| Compound | Space group | Theory | Mean distance from the Pd site to its 4 nearest neighbours [Å] |
|---|---|---|---|
| Pd2SiGe2 | Cm | DFT-PBEsol | 2.508 |